Calculated properties

Formula; Case; Functional; Remark; Result
second intermediate in the aqueous cleavage of the Si-O bond of SiF3-OSi(OH)3 (a cluster model of SiO2) by water (helped by H2PO4⁻); "3 further explicit waters, etchant at 1 mol/L, associative path; at this point: adduct"; ωB97M-V/SMD//B3LYP-D4; -; "Wiberg bond order between the central Si and the leaving O 0.67; q_IAO(central Si) 2.00 e; IAO charge q(O) of the leaving atom -1.03 e"
gaseous disilazane; -; ωB97M-V without VV10//ωB97X-D3(BJ); -; "μ 0.91 D; mean electronic polarisability at zero frequency 9.29 Å³"
gas-phase dissociative ionization e⁻ + SnMe3(OMe) → SnMe3 + OCH3⁺ (rearranged) + 2 e⁻; -; r2SCAN-D4//ωB97X-D3(BJ); not checked against measurements; thermodynamic energy threshold E_thr at 0 K 10.70 eV
gas-phase reaction Ru(C2H5)Cp(CO)2 + SiH(NH2)3 → RuH(C2H5)(CO)2 + Si(NH2)3(cyclo[CHCHCHCHCH]); "second reactant: a molecular model of a hydride on nitride; surface modeled: silicon nitride"; ωB97M-V//ωB97X-D3(BJ); another of the model's groups binds in the highest saddle, which may lie too low; "Eckart tunnelling factor κ at 100 °C for the highest TS 1; Eckart tunnelling factor κ at 200 °C for the highest TS 1; Eckart tunnelling factor κ at 300 °C for the highest TS 1; Eckart tunnelling factor κ at 400 °C for the highest TS 1"
CCHCC(C)O(a) → CCHC(a) + CCO(a) on the iridium (211) surface; -; RPBE//rev-vdW-DF2; not checked against measurements; reaction energy with each species adsorbed separately -0.30 eV
the Σ9 (771)/(-5-57)[1-10] asymmetric tilt grain boundary in rock-salt TiN; -; r2SCAN; a lower structure may exist; "d_min(N-N) 2.72 angstrom; minimum N-Ti distance 1.89 angstrom; d_min(Ti-Ti) 2.75 angstrom"
HF + SiH(OH)(PH2)(SiH3) reaction yielding SiF(OH)(PH2)(SiH3) + H2 in water; non-ionized species at 1 mol·L⁻¹ in pure water, solvent not modeled explicitly; DLPNO-CCSD(T)/CBS//B3LYP-D4 plus ωB97M-V/SMD solvation; "checked against only a few measurements; the continuum hydrates HF too weakly"; Gibbs free energy change for the reaction at 25 °C -111.7 kJ mol⁻¹
the gas-phase dissociation IrI(CO)2⁻ → Ir(CO)2 + I⁻; -; ωB97M-V//ωB97X-D3(BJ); not checked against measurements; energy of dissociation at 0 K 1.87 eV
SiMe2(NMe2)2 adsorbed on bare W(110); molecular adsorption, coverage 0.88 nm⁻²; vdW-DF2; at best metastable, as a reacted form is lower in r2SCAN+rVV10; shortest bond from adsorbate N to surface W 2.72 angstrom
gas-phase reaction chd → cyclo[CH2CHCHCHCHCH] + H; chd: 1,3-cyclohexadiene; optB88-vdW//PBE0-D3(BJ); -; enthalpy of reaction at 298 K 298.7 kJ mol⁻¹
4H-SiC; tantalum at an interstitial site (Ta_i), total magnetic moment 0 μB for q = +1 and 1 μB for q = 0; r2SCAN; "a lower electronic state was found; from an extrapolated curve; such barriers missed their lab check, and real ones can be far lower"; Eb,n (classical, CC diagram, q = +1 before capture) 0.10 eV
dried amorphous SiO2 with 1.4 × 10¹⁴ free OH/cm² and strained, exposed surface Si; reaction RuO4 → RuO3* + O* (opening one of the surface's Si-O bonds), 1.45 nm² surface unit cell; r2SCAN+rVV10; "an unconfirmed saddle; one patch of a glass that a learned potential made; the slab has a lower form"; "Ru–O separation at the saddle point for the bond that forms 1.88 angstrom; O–Si separation at the saddle point for the bond that forms 1.61 angstrom; Ru–O separation at the saddle point for the bond that breaks 2.34 angstrom; O–Si separation at the saddle point for the bond that breaks 3.04 angstrom; lower bound on the saddle-point imaginary frequency 60 cm⁻¹"